Computed values

LDA gives ordered Mg0.5Zn0.5Se [R3m, rhombohedral] a hole mass (harmonic mean over directions) of 0.267 m_e.
PBE predicts that ordered Sc0.8Al0.2N [C2/m, monoclinic] (remark: doubtful: the gap is so narrow that the bands may be inverted) has a hole mass (harmonic mean over directions) of 0.393 m_e.
AM05 gives In3GaScAlN6 [Cm, monoclinic] a hole mass (harmonic mean over directions) of 0.409 m_e and an energy of mixing from In3GaAl2N6 and In3GaSc2N6 in the Cm structure of -0.094 meV/atom.
LDA gives an ultrathin sheet of ordered AlSe0.5S0.5 [P63mc, hexagonal] (layer count 1) a hole mass (harmonic mean over directions) of 2.451 m_e.
optB88-vdW gives GeSb2Se4 [R3m, rhombohedral] a hole mass (harmonic mean over directions) of 0.215 m_e.
LDA predicts that In4Ga2Se3S3 [Cm, monoclinic] has a hole mass (harmonic mean over directions) of 0.346 m_e.
PBEsol gives In3Ga3AsP5 [Cm, monoclinic] a hole mass (harmonic mean over directions) of 0.126 m_e and an energy of mixing from InGaAs2 and InGaP2 in the R3m structure of 10.53 meV/atom.
LDA predicts that Mg6Se2STe3 [P-62m, hexagonal] (remark: doubtful) has a hole mass (harmonic mean over directions) of 0.306 m_e.
optB88-vdW gives YInGa2Al2N6 [Cm, monoclinic] a hole mass (harmonic mean over directions) of 1.299 m_e.
PBEsol predicts that Al5GaP3As3 [Cm, monoclinic] has a hole mass (harmonic mean over directions) of 0.271 m_e, a shear modulus (Hill average) of 43.30 GPa, a Young's modulus (Hill average) of 109.8 GPa, a highest zone-centre vibration of the computed cell of 418.4 cm⁻¹, an energy of mixing from Al2PAs and Ga2PAs in the R3m structure of 4.709 meV/atom and a Poisson's ratio (Hill average) of 0.267.
r2SCAN+D4 predicts that MgSbSe3 [R-3] has a hole mass (harmonic mean over directions) of 0.971 m_e.
PBEsol predicts that Cs2AgInBrCl5 [I4mm] (remark: doubtful) has a hole mass (harmonic mean over directions) of 0.553 m_e.
PBEsol gives ScGaO3 [C2/m] (remark: doubtful) a hole mass (harmonic mean over directions) of 1.361 m_e.
LDA gives vacancy-ordered double perovskite Rb2PdCl6 [Fm-3m, cubic] (remark: doubtful) a hole mass (harmonic mean over directions) of 1.200 m_e.
RPBE gives Hf2TiSnO8 [Cm, monoclinic] (remark: doubtful) a hole mass (harmonic mean over directions) of 6.438 m_e.
PBE gives an ultrathin sheet of 2H-CdI2 (2 monolayers) a hole mass (harmonic mean over directions) of 0.584 m_e.
PBEsol predicts that Ge4STeSe2 [Pm, monoclinic] has a hole mass (harmonic mean over directions) of 0.699 m_e.
PBE gives HfSnGeSi3N8 [Pm, monoclinic] (remark: doubtful) a hole mass (harmonic mean over directions) of 1.620 m_e.
PBE gives ZnSnO3 [C2/m, monoclinic] (remark: doubtful) a hole mass (harmonic mean over directions) of 1.660 m_e.
PBE+D3(BJ) gives an ultrathin sheet of Mg4H2O5 [P-3m1, trigonal] (layer count 1) a hole mass (harmonic mean over directions) of 0.758 m_e.
r²SCAN gives YLuSi2O7 [C2, monoclinic] a hole mass (harmonic mean over directions) of 2.548 m_e.
PW91 predicts that Mg3AsP [Cmme] has a hole mass (harmonic mean over directions) of 0.480 m_e.
r2SCAN+D4 predicts that In4TeSe2S [Pm] has a hole mass (harmonic mean over directions) of 0.278 m_e and a highest zone-centre vibration of the computed cell of 270.8 cm⁻¹.
PBEsol gives Mg2Cd6Se4Te3S [Cm, monoclinic] a hole mass (harmonic mean over directions) of 0.270 m_e and an energy of mixing from MgCd3Se2Te2 and MgCd3Se2S2 in the Pm structure of 8.148 meV/atom.